First-principles data

Task: estimate the r2SCAN+rVV10 result for COS on Si(111) terminated by one H atom per surface Si atom (adsorbed as the whole molecule, 0.87 per square nanometre).
Answer: closest nonbonded contact between adsorbate S and surface H 3.12 angstrom, largest C-O bond length change upon adsorption 0.000 angstrom and largest S-C bond length change upon adsorption 0.000 angstrom